Simulation summary

| compound | space group | system | method | remark | result |
|---|---|---|---|---|---|
| TaAs | I4_1md | vanadium-on-Ta substitution, substituted fraction x = 1/18 | rev-vdW-DF2 | doubtful: it includes the strain energy of another functional's geometry | substitution energy 0.31 eV |
| AgInSn | R3m | (11-20) face, 5.0 Å thick | HSE12s | - | theoretical band gap 0.00 eV |
| MoPt2Ag | P4/mmm | - | PET-MAD-S 1.6 (machine-learned potential) | - | shear modulus (Hill average) 78.84 GPa; Young's modulus (Hill average) 203.2 GPa; elastic constant C11 292.6 GPa; elastic constant C12 59.36 GPa; elastic constant C13 126.5 GPa; elastic constant C33 232.9 GPa |
| Ni3AuSb8 | R-3 | (0001) face, 3.6 Å thick | BEEF-vdW | - | theoretical band gap 0.00 eV |
| MgScZr | P4/nmm | - | HISS | - | density of states within about 0.2 eV of the Fermi level 0.656 states/eV per atom |
| Hf2ZrSnS8 | C2/m | nanosheet, 1 ML | PET-MAD-S 1.6+D3(BJ) (machine-learned potential) | - | cleavage energy 0.32 J/m² |
| ordered W0.25Mo0.75SeTe | - | nanosheet | GGA-PBEsol | doubtful | electron affinity 4.09 eV |
| Ru2IrO6 | P-3m1 | (10-11) face, 11.2 Å thick | LDA | doubtful: it includes the strain energy of another functional's geometry | surface energy 1.43 J/m² |